Calculated properties

Calculations on SrPtZn [P4/nmm] with PET-MAD-S 1.6 (machine-learned potential) yield a formation energy of -0.77 eV per atom.
With HSE12, we obtain for L12 ScIr3 [Pm-3m] a density of states within about 0.2 eV of the Fermi level of 0.586 states/eV per atom and a mean Fermi velocity of 6.440 10⁵ m/s.